At the r²SCAN level, MoPbO4 (I41md) shows a density ρ of 7.046 g/cm3, an average nearest-neighbor distance of 1.955 Å, a cell parameter a of 7.006 Å, a c of 7.050 Å, an average distance from Pb to its 6 nearest neighbors of 2.460 Å and an average distance from Mo to its 6 nearest neighbors of 1.989 Å. Experimentally, MoPbO4 (wulfenite, I41/a) has a density of 6.815 g/cm³.

According to r²SCAN+D3(BJ), Al2Sn4O11 (P-1) has a density ρ of 5.565 g/cm3, an average nearest-neighbor distance of 1.929 Å, a cell parameter a of 5.259 Å, a b of 5.261 Å, a c of 7.988 Å and an average distance from Sn to its 4 nearest neighbors of 2.034 Å.

According to r²SCAN, orthorhombic Cu2Pd4TiY (#25) has a density ρ of 9.216 g/cm3, an average nearest-neighbor distance of 2.699 Å, a cell parameter a of 4.505 Å, a b of 5.701 Å, a c of 4.838 Å and an average distance from Pd to its 12 nearest neighbors of 2.802 Å.

According to r²SCAN, orthorhombic BaGeMg (#62) has a density ρ of 4.564 g/cm3, an average nearest-neighbor distance of 3.031 Å, a cell parameter a of 8.222 Å, a b of 4.780 Å and an average distance from Ge to its 4 nearest neighbors of 2.926 Å. When BaGeMg (anti-PbFCl type, P4/nmm) is measured, the density is 4.56 g/cm³ (from cell volume, X-ray).

According to r²SCAN, orthorhombic Au3Ca6CuPd2 (#65) has a density ρ of 6.782 g/cm3, an average nearest-neighbor distance of 3.072 Å, a cell parameter a of 5.037 Å, a b of 15.14 Å, a c of 7.113 Å and an average distance from Pd to its 8 nearest neighbors of 3.065 Å.

According to HSE, Rb4InGa5 (Imm2) has a density ρ of 4.246 g/cm3, an average nearest-neighbor distance of 2.990 Å, a cell parameter a of 6.277 Å, a b of 15.59 Å, a c of 6.436 Å and an average distance from Ga to its 4 nearest neighbors of 2.715 Å.

According to HSE, tetragonal ordered Hf0.5Zr0.5Si0.5Ge0.5O4 (#119) has a density ρ of 6.168 g/cm3, an average nearest-neighbor distance of 1.753 Å, a cell parameter a of 6.634 Å, a c of 6.097 Å, an average distance from Hf to its 8 nearest neighbors of 2.186 Å and an average distance from Zr to its 8 nearest neighbors of 2.206 Å.

According to r²SCAN, orthorhombic Au5Cu8Pd (#65) has a density ρ of 13.61 g/cm3, an average nearest-neighbor distance of 2.558 Å, a cell parameter a of 4.011 Å, a b of 24.28 Å, a c of 4.006 Å and an average distance from Au to its 13 nearest neighbors of 2.841 Å.

At the r²SCAN level, orthorhombic B4VW (#47) shows a density ρ of 9.296 g/cm3, an average nearest-neighbor distance of 1.930 Å, an average distance from V to its 12 nearest neighbors of 2.334 Å and an average distance from W to its 12 nearest neighbors of 2.357 Å.

According to GGA-PBEsol, monoclinic CrFeMo2Ta2 (#12) has a density ρ of 12.31 g/cm3, an average nearest-neighbor distance of 2.618 Å, a cell parameter a of 8.531 Å, a b of 5.042 Å, a c of 5.036 Å and a conventional unit-cell parameter β of 124.5 °.

According to r²SCAN, monoclinic ordered In0.5Ga1.5Al2NP3 (#8) has a density ρ of 3.573 g/cm3, an average nearest-neighbor distance of 2.240 Å, a cell parameter a of 25.50 Å, a b of 3.735 Å, a c of 6.516 Å and a conventional unit-cell parameter β of 104.7 °.

At the r²SCAN level, orthorhombic FeGaIr2PdTi2Zn (#24) shows a density ρ of 11.62 g/cm3, an average nearest-neighbor distance of 2.597 Å, a cell parameter a of 5.859 Å, a b of 5.860 Å, a c of 12.95 Å and an average distance from Zn to its 14 nearest neighbors of 2.803 Å.